At the DFT (PBEsol) level, a silver substitutional on indium (AgIn) (next to 6 In and 6 Nb) in InNbTiC [P6̄m2] (1 in 8) shows a density of states within about 0.4 eV of the Fermi energy of 0.428 states/eV per atom.
At the DFT (LDA) level, the (110) surface of rock-salt SrO [Fm-3m] (7.2 Å film) shows a conduction band minimum below the vacuum level of 1.54 eV. When SrO (Fm-3m) is measured, the electron affinity is 1 eV.
According to WC, the (11-20) surface of AlBSb2 [R3m] (6.0 Å film) (remark: doubtful: it includes the strain energy of another functional's geometry) has a surface energy γ of 0.46 J m⁻².
According to optB88-vdW, a free-standing 2D crystal of CdSiSeTe₂ [R3m] (2 layers) (remark: doubtful) has an E_vac − E_F of 4.73 eV.
At the DFT (r2SCAN) level, ordered Ta₀.₅Nb₀.₅As₀.₂₅P₀.₇₅ [Cm] shows an a-axis lattice constant of 11.99 Å, a lattice parameter b of 3.369 Å and a cell length c of 6.700 Å.
At the DFT (PBE) level, ordered In₀.₆Ga₀.₄P₀.₆As₀.₄ [Imm2] shows a frequency of the lowest Γ-point optical mode (negative values denote imaginary frequencies) of 42.64 cm^-1.
At the DFT (PBEsol) level, the (110) facet of WGe₂ [I4/mmm] (9.4 Å film) shows an E_vac − E_F of 4.47 eV.
According to vdW-DF-cx, the (101̄0) facet of MoVC₂ [R3̄m] (5.2 Å film) (remark: doubtful: it includes the strain energy of another functional's geometry) has a surface energy γ of 3.32 J m⁻².